Calculated properties

With hybrid DFT (HSE06), we obtain for a N<sub>i</sub> center in B<sub>4</sub>C (boron carbide) [Cm] (remark: a lower state may be missing; this method missed its lab check on levels) a zero phonon line (electron capture at charge 0) of 2.65 eV, a relaxation energy (electron capture at charge 0) of 0.22 eV, a mean phonon energy (electron capture at charge 0) of 112 meV, a lower bound on the Huang Rhys factor (electron capture at charge 0) of 2.0, a classical barrier to nonradiative capture (electron capture at charge 0) of 6.74 eV and an emission peak if radiative (electron capture at charge 0) of 2.43 eV. With PW6B95-D3(BJ)//ωB97X-D3(BJ), we obtain for an intermediate structure along the reaction coordinate for gas-phase BH3 addition to WO2Cl2 yielding WH(O)(BH2O)Cl2 (singlet state, after bond formation but before bond cleavage) (remark: not checked against measurements) an enthalpy at 298 K relative to the separated reactants of -101.0 kJ/mol. With PBE0-D3(BJ) on r2SCAN+rVV10 geometries, we obtain for one triplet O2 molecule in SiO<sub>2</sub> (amorphous, ordinary density, from bond switching) (energetically preferred site in one glass model, centered 3.15 Å from the nearest atom of the unperturbed network, closest approach O–O at 3.14 Å) (remark: not checked against measurements; the glass is a bond-switching model; the search can miss sites where the gas takes an electron or reacts) a solution energy (from the free gas, negative if bound) of -0.23 eV. Calculations on Cl occupying the oxygen site in amorphous 1:3:2 In-Ga-Zn oxide (mean over sites, Fermi level at the conduction band minimum, against ½Cl<sub>2</sub> and ½O<sub>2</sub>) with hybrid DFT (HSE06) (remark: a learned potential made the glass; not checked against measurements; some of its traps are shallow in r2SCAN, and may ionise in a larger cell) yield a formation energy (charge -1) of 2.94 eV. Calculations on the reaction Si-N + NH3 → Si-NH2 + H-N of one molecule with one Si-N bond in amorphous SiOCN with 11% H (modelled as Si40O40N18C10H14) (mean over 3 typical bonds) with r2SCAN+rVV10 (remark: this method missed its lab check on reaction energies; the glass is a bond-switching model; at some sites the attacked bond doesn't fully break) yield a reaction energy (from the free gas and the empty glass, negative if favourable) of 1.43 eV. With HSE06 + Boltzmann transport with a constant mean free path, we obtain for cubic Laves phase ScNi<sub>2</sub> (relaxed using the r2SCAN functional) (remark: the same calculation in r2SCAN missed its lab check) an ordinary weak-field Hall coefficient at 295 K (negative if electron-like) of -1.99 ×10⁻¹⁰ m³/C. Calculations on the gas-phase reaction [GaI3]2 → 2 GaI3 with r2SCAN-D4//PBE0-D3(BJ) yield a dissociation enthalpy at 298 K of 68.4 kJ/mol. Calculations on the reaction Hf(OtBu)4 → C16H35HfO4* + H* (by C-H scission; Hf(OtBu)4 = tetrakis(tert-butoxo)hafnium) at a full inhibitor layer of pyridine (bound by pyridine → pyridine*; 2.5 per nm²), less one molecule per cell, on Ru(0001) (clean surface) (1.57 nm² periodic slab model) with optB88-vdW//r2SCAN+rVV10 (remark: not checked against measurements) yield a transition-state energy (relative to the separated reactants) of -0.30 eV, an activation barrier (from the adsorbed state) of 0.93 eV, a shift of the transition-state energy by the inhibitor (inhibited less uninhibited surface, each at its best site) of 1.42 eV and a reaction energy (from the separated reactants to the adsorbed products) of -1.21 eV. With r2SCAN on r2SCAN+rVV10 geometries, we obtain for a C atom (bonded to 3 H and O; one of 2 alike) of gaseous dimethoxydimethylsilane (SiMe2(OMe)2) (free molecule) a Bader charge of C (ground state) of 0.49 e and a Bader charge of C (with the core hole, counting its charge) of -0.55 e. Calculations on one Kr atom in hydrogenated amorphous silicon carbon nitride (SiCN:H) with 21 at.% H (model composition Si<sub>46</sub>N<sub>32</sub>C<sub>26</sub>H<sub>28</sub>) (bottleneck in one cell, ring of 11 Si + 5 C + 6 N, center 1.73 Å from the closest atom of the pristine glass, closest contact d(Kr–H) = 2.34 Å) with r2SCAN+rVV10 (remark: not checked against measurements; the glass is a bond-switching model; counted from a lower form of the glass) yield a barrier to diffusion (highest point of the easiest path through the glass, relative to the lowest site) of 1.40 eV. With DFT-LDA, we obtain for gallium-doped tetragonal Hf<sub>0.5</sub>Zr<sub>0.5</sub>O<sub>2</sub> (space group P42/nmc) with Ga on 12.5% of its cation sites and compensating vacancies on 3.12% of its O sites (film constrained in plane to the (001) net of the polar phase, biaxially strained by +2%, own lowest-energy orientation, alloy modeled by one Hf<sub>14</sub>Zr<sub>14</sub>Ga<sub>4</sub>O<sub>62</sub> SQS) (remark: not checked against measurements; the tetragonal cell is distorted, and is tetragonal only on average) a shortest edge of the pseudocubic cell of 4.957 Å, a middle edge of the pseudocubic cell of 5.074 Å and a longest edge of the pseudocubic cell of 5.296 Å. With DFT (r2SCAN), we obtain for a Ga atom (bonded to 4 O; 3.88 Å from the defect) at an O vacancy (charge +2; the missing O was bonded to 3 In and 1 Ga; nearest metals Ga at 2.2 Å, In at 2.3 Å, In at 2.4 Å, In at 2.5 Å and Zn at 3.2 Å) in a-InGaZnO (In:Ga:Zn = 3:1:2) (remark: not checked against measurements; a learned potential made the glass; without the cell's charged background, about 0.2 eV higher per unit of positive charge; with the core hole its sign may differ) an initial-state Ga 1s binding-energy shift (relative to its element's mean in the defect-free film) of 0.41 eV and an initial-state Ga 1s binding-energy shift (relative to the same atom without the defect) of 0.12 eV. Calculations on Ta migration by the vacancy mechanism in HfN [Fm-3m] (on Hf's site, paired with a vacancy of Hf) with DFT (r2SCAN) (remark: not checked against measurements) yield a solute-vacancy binding energy (positive if they attract) of 0.09 eV. Calculations on gaseous CdH (name: cadmium monohydride) with CCSD(T)//ωB97X-D3(BJ) (remark: not checked against measurements) yield a vertical ionization energy of 7.60 eV, an adiabatic ionization energy of 7.58 eV, a vertical electron affinity of 0.88 eV, an adiabatic electron affinity of 1.00 eV and an anion vertical detachment energy of 1.09 eV. With r2SCAN + SOC + Boltzmann transport with a constant mean free path, we obtain for K<sub>2</sub>Au<sub>3</sub> [Immm] (structure optimized with r2SCAN, axes chosen so that c > b > a) (remark: the same calculation in r2SCAN missed its lab check; a component's sign depends on the scattering that is assumed; so anisotropic that a polycrystal's value can lie far from the mean) an ordinary weak-field Hall coefficient at 295 K (negative if electron-like) (field along a) of -5.30 ×10⁻¹⁰ m³/C, an ordinary weak-field Hall coefficient at 295 K (negative if electron-like) (field along b) of -5.33 ×10⁻¹⁰ m³/C, an ordinary weak-field Hall coefficient at 295 K (negative if electron-like) (field along c) of 0.467 ×10⁻¹⁰ m³/C and an ordinary weak-field Hall coefficient at 295 K (negative if electron-like) (averaged over directions) of -3.39 ×10⁻¹⁰ m³/C. With PBEsol on HSE06 geometries, we obtain for the N<sub>O</sub>–F<sub>O</sub> pair in monoclinic hafnia [P2<sub>1</sub>/c] (charge -1, spin 1/2, on the O site with 4 Hf at a mean 2.20 Å and the O site with 3 Hf at a mean 2.08 Å, about C1 symmetry, nucleus: Hf with 7 O at 2.04 to 2.24 Å, 3.53 Å from the atom with the most spin) a net spin on the atom (in its Voronoi cell) of 0.016 electrons. Calculations on LiHg<sub>3</sub> [P6<sub>3</sub>/mmc] (relaxed using the r2SCAN functional) with r2SCAN + SOC + Boltzmann transport with a constant mean free path (remark: the same calculation in r2SCAN missed its lab check) yield an apparent carrier density from the size of the mean Hall coefficient at 295 K of 6.92 ×10²² cm⁻³ and a Hall mobility at 295 K per nm of mean free path of 0.663 cm²/(V s). With optB86b-vdW on r2SCAN geometries, we obtain for Mo migration by the vacancy mechanism in Ti2CN [I41/amd] (an ordered alloy, on Ti's site, paired with a vacancy of Ti) (remark: the same calculation in r2SCAN missed its lab check; diffusion in real samples may be far faster) an activation energy of diffusion with equilibrium vacancies (against bulk Ti) of 10.09 eV. With hybrid DFT (HSE06), we obtain for As on O's site in wurtzite ZnO [P63mc] a distance from the As atom to its nearest neighbour, O (charge +3) of 1.82 Å, a displacement of the As atom from the lattice site (charge +3) of 1.31 Å, a distance from the As atom to its nearest neighbour, Zn (charge +1) of 2.34 Å, a displacement of the As atom from the lattice site (charge +1) of 0.13 Å, a distance from the As atom to its nearest neighbour, Zn (charge 0) of 2.29 Å and a displacement of the As atom from the lattice site (charge 0) of 0.10 Å. With hybrid DFT (HSE06), we obtain for N at O's lattice site in an m-ZrO<sub>2</sub>(010) stack between TiN(001) electrodes (within the monoclinic ZrO<sub>2</sub> layer, d = 9.8 Å from the electrode's outermost plane, interface 1, 3 Zr neighbours, 9.2×10¹³ cm^-2) (remark: one site in one model) a charge state at the electrode's Fermi level of -1 e, a number of Bader electrons that the electrode gains from the defect of -0.38, a length of the N atom's shortest bond, to Zr of 1.99 Å and a Bader charge of the N atom of -1.64 e. Calculations on Pca2₁ ZrO<sub>2</sub> with 6.25% Al on cation sites, compensated by vacancies on 1.56% of O sites (no applied stress, Zr<sub>30</sub>Al<sub>2</sub>O<sub>63</sub> quasirandom supercell (one configuration), homogeneous reversal via polar-spacer layer interchange) with HSE06 on r2SCAN+rVV10 geometries yield a calculated band gap (at the transition state) of 5.1 eV. Calculations on anatase-phase TiO<sub>2</sub> in which hafnium replaces 2 of the titanium atoms in 8 formula units (single SQS, relaxed to zero stress, space group P-1, ideal anatase axes with a ≤ b, single domain at 0 K and constant strain) with DFT (PBEsol) (remark: the same calculation in r2SCAN+rVV10 missed its lab check; functionals give different space groups) yield a mean static permittivity of 65.0, a static permittivity along a of 117, a static permittivity along b of 53.9 and a static permittivity along c of 24.3. Calculations on the 180° domain wall on (110) in polar orthorhombic (Pca21) Hf0.5Zr0.5O2 (with the tetragonal pattern kept and the polar layers shifted by half a cell, cations ordered in planes that alternate along a) with r2SCAN+rVV10 (remark: not checked against measurements) yield a calculated band gap (of a single domain, on the supercell's k-mesh) of 4.6 eV, a calculated band gap (with the walls, on the supercell's k-mesh) of 4.6 eV, a valence band edge relative to a single domain's of 0.04 eV and a conduction band edge relative to a single domain's of 0.04 eV. With DFT (PBEsol), we obtain for off-center Cl on Al's site in Al3Ta [I4/mmm] (the 4d Al site, D022 structure) (remark: not checked against measurements) a formation energy relative to that of Cl's most stable site (extreme Al-rich limit, where a native defect costs no energy) of 2.96 eV, a formation energy relative to that of Cl's most stable site (extreme Ta-rich limit, where a native defect costs no energy) of 0.26 eV and a formation energy relative to that of Cl's most stable site (chemical potentials midway between their two extremes) of 1.46 eV. With DFT (r2SCAN), we obtain for a Ga atom (bonded to 5 O; 3.46 Å from the defect) at interstitial H (charge -1; as a hydroxyl; nearest metals Ga at 2.3 Å, Zn at 2.8 Å, Ga at 3.0 Å, Ga at 3.1 Å and Ga at 3.1 Å) in amorphous Ga-Zn mixed oxide with a molar Ga-to-Zn ratio of 5:1 (remark: such values missed their lab check; a learned potential made the glass; metals trap two of the electrons, and in HSE06 such forms are almost never as stable as charge +1) a quadrupole coupling C_Q of ⁷¹Ga of 13.2 MHz and a field-gradient asymmetry η of 0.39. Calculations on an O atom (bonded to 3 Ga; 2.77 Å from the defect) at an O vacancy holding one H (charge -1; as H on metal; the missing O was bonded to 2 Ga and 1 Zn; nearest metals Ga at 1.3 Å, Ga at 2.0 Å, Zn at 2.1 Å, Ga at 3.1 Å and Ga at 3.3 Å) in amorphous Ga-Zn mixed oxide with a molar Ga-to-Zn ratio of 2:1 with LAK on r2SCAN geometries (remark: such values missed their lab check; a learned potential made the glass; metals trap two of the electrons, and in HSE06 such forms are almost never as stable as charge +1) yield a quadrupole coupling C_Q of ¹⁷O of 5.79 MHz. Calculations on the reaction O-H* + Hf(NMe2)4 → O-Hf(NMe2)3* + HNMe2 (Hf(NMe2)4 = tetrakis(dimethylamido)hafnium) on OH- and NH-terminated β-Si<sub>3</sub>N<sub>4</sub>(0001) (6.0 OH/nm², 6.0 NH/nm²) (1.50 nm² periodic slab model) with rev-vdW-DF2//r2SCAN+rVV10 (remark: not checked against measurements; the slab has a lower form) yield a reaction energy (from the separated reactants to the adsorbed products) of -1.65 eV, a reaction energy (from the separated reactants to the separated products) of -1.44 eV and a desorption energy of the gaseous product of 0.21 eV. With r2SCAN with a full core hole, we obtain for an O atom (neighbours Zn at 1.95 Å (which has 4 O), Zn at 2.01 Å (4 O), Zn at 2.01 Å (3 O), In at 2.08 Å (5 O); 2.77 Å from the defect) at an O vacancy (charge 0; the missing O was bonded to 1 In and 3 Zn; nearest metals Zn at 1.6 Å, Zn at 1.8 Å, In at 1.9 Å, Zn at 3.1 Å and Zn at 3.2 Å) in amorphous In-Zn mixed oxide with a molar In-to-Zn ratio of 1:3 (broadened by 1 eV, energy scale aligned to the experimental peak of ZnO) (remark: such values missed their lab check; a learned potential made the glass; it may ionize in a larger cell) an onset of the O K-edge absorption (where the cross-section reaches 0.25 Mb) of 531.65 eV, a centroid of the O K-edge absorption (over 528 to 548 eV) of 538.90 eV, a peak energy of the O K-edge absorption (1st of 4 peaks) of 533.7 eV, a peak energy of the O K-edge absorption (2nd of 4 peaks) of 538.7 eV, a peak energy of the O K-edge absorption (3rd of 4 peaks) of 543.5 eV and a peak energy of the O K-edge absorption (4th of 4 peaks) of 547.2 eV. Calculations on a Zn atom (neighbours O at 1.86 and 1.98 Å; nearest metal Zn at 2.69 Å; 4.74 Å from the defect) with the most spin in its sphere at an O vacancy holding one H (charge 0; as H on metal; the missing O was bonded to 1 Ga and 2 Zn; nearest metals Ga at 1.8 Å, Zn at 1.9 Å, Zn at 2.1 Å, Zn at 3.0 Å and Ga at 3.4 Å) in amorphous Ga-Zn mixed oxide with a molar Ga-to-Zn ratio of 1:2 with LAK on r2SCAN geometries (remark: not checked against measurements; a learned potential made the glass; the isotropic part lacks core polarization; this form is never the stable one in HSE06) yield an isotropic ⁶⁷Zn hyperfine coupling of 556 MHz, a principal ⁶⁷Zn hyperfine value (smallest in size) of 542 MHz, a principal ⁶⁷Zn hyperfine value (middle in size) of 545 MHz and a principal ⁶⁷Zn hyperfine value (largest in size) of 580 MHz. Calculations on the reaction W(CH3NCH2)(N(CH3)2)* → W(N(CH3)2)* + CH3NCH2* on Si-terminated tetragonal WSi2(112) with rev-vdW-DF2 (remark: a much lower path may exist; an earlier saddle may be higher) yield a W-C distance in the transition state (breaking bond) of 2.69 Å, a magnitude of the transition state's imaginary frequency (rigid slab) of 49 cm-1, a net Bader charge on the adsorbate in the transition state of -0.38 e and a zero-point correction to the forward barrier of -0.05 eV. Calculations on Tc on Ga's site in beta-Ga2O3 [C2/m] (on the Ga site with 6 O neighbours at a mean 2.00 Å, net spin 2 μB at charge +2 and 3 μB at charge +1) with HISS yield a mass-weighted displacement ΔQ between the charge states (+2/+1) of 1.96 amu^½ Å and a largest displacement of an atom between the charge states (+2/+1) of 0.12 Å. With CCSD(T)//ωB97X-D3(BJ), we obtain for gaseous Mg(SMe)2 (name: bis(methanethiolato)magnesium) (remark: not checked against measurements) a vertical ionization energy of 8.83 eV, an adiabatic ionization energy of 8.55 eV, a vertical electron affinity of 0.16 eV, an adiabatic electron affinity of 0.92 eV and an anion vertical detachment energy of 1.59 eV.